{"compound": "Zn2SiO5", "space_group": "Imm2", "system": "(110) surface, ending in half a plane of O over ZnO, from the bulk band edges", "method": "HSE", "conduction band minimum below the vacuum level [eV]": 3.29}
{"compound": "Ge3O8Sr2 (31-1) surface", "space_group": "C2/m, monoclinic", "system": "top layer O, then O and Ge, from the bulk band edges", "method": "r²SCAN", "conduction band minimum below the vacuum level [eV]": 2.98}